Simulation summary

compound & space group & case & functional & remark & binding energy of interstitial sulfur to the vacancy excluding ZPE (positive for attraction) [eV] & S–vacancy binding energy (relative to interstitial S, positive for attraction, with r2SCAN ZPE correction) [eV] \\
\hline
cubic AlNi3 & No. 221 & S bound to the Ni vacancy, S coordinated by 8 Ni and 4 Al & PBEsol on rescaled r2SCAN geometries & not checked against measurements; run without spin, though r2SCAN would give the crystal moments & 2.52 & 2.58 \\